Simulation summary

a-Al2O3 (7.2 OH/nm²), reaction O-H* + MoO2Br2 → O-MoO2Br* + HBr at a full inhibitor layer of bis(dimethylamino)dimethylsilane (bound by SiMe2(NMe2)2 + H* → SiC4H12N* + C2H7N; 1.8 per nm²), 1.11 nm² supercell by r2SCAN+rVV10 (remark: an unconfirmed saddle; one patch of a glass that a learned potential made; the slab has a lower form) => reacting H···Br separation at the transition state 1.43 Å, reacting Mo···O separation at the transition state 1.83 Å, reacting O···H separation at the transition state 2.15 Å, reacting Mo···Br separation at the transition state 3.85 Å